Simulation summary

| Compound | Case | Method | Remark | Result |
|---|---|---|---|---|
| near-interface N_O in an a-Al₂O₃/a-In₃GaZn₂O₈ stack | 6.9 Å deep in the a-In₃GaZn₂O₈ layer measured from interface 1, bonded to 1 Ga, 1 In and 2 Zn | HSE06 | one site in one model; the glass itself may hold the carrier; includes a wider rearrangement of the stack; not converged with the cell's size; this method missed its lab check | transition level above valence band of amorphous In3GaZn2O8 (+5/+3) 1.61 eV; transition level below conduction band of amorphous In3GaZn2O8 (+5/+3) 0.65 eV; transition level above valence band of amorphous Al2O3 (+5/+3) 1.49 eV; transition level below conduction band of amorphous Al2O3 (+5/+3) 3.95 eV; transition level above valence band of amorphous In3GaZn2O8 (+3/-1) 1.74 eV; transition level below conduction band of amorphous In3GaZn2O8 (+3/-1) 0.52 eV |
| near-interface C_O in an a-HfO₂/a-In₃GaZn₂O₈ stack | within non-crystalline In₃GaZn₂O₈, 6.4 Å from interface no. 2 | HISS | one site in one model; a metastable level in HSE06; the glass itself may hold the carrier; includes a wider rearrangement of the stack; the same calculation in HSE06 missed its lab check | transition level above valence band of amorphous In3GaZn2O8 (+5/+4) 0.69 eV |